Calculated properties

| crystal | system | functional | remark | result |
|---|---|---|---|---|
| amorphous Al2O3 on amorphous In3GaZn2O8 | model's 16 In atoms bonded to five O in the amorphous In3GaZn2O8 in a stack | PBEsol on HSE06 geometries | atoms' shifts narrowly missed their lab check; one small model of the interface | average initial-state In 3d core-level shift relative to the mean binding energy inside the amorphous In3GaZn2O8 0.10 eV; lowest initial-state In 3d BE shift with respect to the average line position inside the a-In3GaZn2O8 -0.32 eV; maximum initial-state In 3d core-level shift relative to the mean line inside the amorphous In3GaZn2O8 0.48 eV |
| pseudomorphic In0.5Ga0.5P/GaAs(001) | model's 20 In atoms bonded to four P in the In0.5Ga0.5P in a stack | PBEsol on HSE06 geometries | atoms' shifts narrowly missed their lab check; one small model of the interface; the alloy is an ordered stand-in | average initial-state In 3d core-level shift relative to the mean binding energy inside the In0.5Ga0.5P 0.00 eV; lowest initial-state In 3d BE shift with respect to the average line position in the In0.5Ga0.5P interior -0.01 eV; maximum initial-state In 3d binding energy with the mean line inside the In0.5Ga0.5P taken as zero 0.01 eV |
| pseudomorphic In0.5Ga0.5As on InP(001) | model's 24 In atoms bonded to four As in the In0.5Ga0.5As in a stack | PBEsol on HSE06 geometries | atoms' shifts narrowly missed their lab check; one small model of the interface; the alloy is an ordered stand-in | average initial-state In 3d core-level shift relative to the mean binding energy inside the In0.5Ga0.5As 0.00 eV; lowest initial-state In 3d BE shift with respect to the average line position in the In0.5Ga0.5As interior -0.01 eV; maximum initial-state In 3d binding energy with the mean line inside the In0.5Ga0.5As taken as zero 0.01 eV |
| HfO2/In-terminated InP(001) | model's 10 In atoms bonded to two O and two P in the InP in a stack | PBEsol on HSE06 geometries | atoms' shifts narrowly missed their lab check; one small model of the interface | average initial-state In 3d core-level shift relative to the mean binding energy inside the InP -0.23 eV; lowest initial-state In 3d BE shift with respect to the average line position in the InP interior -0.37 eV; maximum initial-state In 3d binding energy with the mean line inside the InP taken as zero -0.12 eV |